First-principles data

Crystal, Symmetry, Functional, Remark, Result
Al2RuVO6, P-1, r²SCAN+U, the magnetic order is undecided, largest atomic moment 1.54 μB; magnetisation 0.00 T
Ca5VP4, C2/m, r²SCAN, -, largest atomic moment 1.27 μB; magnetisation 0.00 T; size of the spin polarisation at Fermi level 0.00 %; lead of parallel spins over the best other order -42 meV per magnetic atom
RuSiO4, "P2_1, no. 4", r²SCAN, -, largest atomic moment 1.05 μB; magnetisation 0.00 T; size of the spin polarisation at Fermi level 0.00 %
NiFe2SiO6, P-3, r²SCAN+U, -, largest atomic moment 3.96 μB; magnetisation 0.00 T; lead of parallel spins over the best other order -165 meV per magnetic atom